{"formula": "BiCa2Mg2P2SbSr2", "sg": "No. 8", "xc": "BLYP", "remark": "doubtful: it includes the strain energy of another functional's geometry", "formation enthalpy [eV/atom]": -1.09}
{"formula": "wurtzite tin carbide", "sg": "No. 186", "xc": "WC", "remark": "doubtful: it includes the strain energy of another functional's geometry", "ΔE (vs. R3m phase) [meV/atom]": -0.55}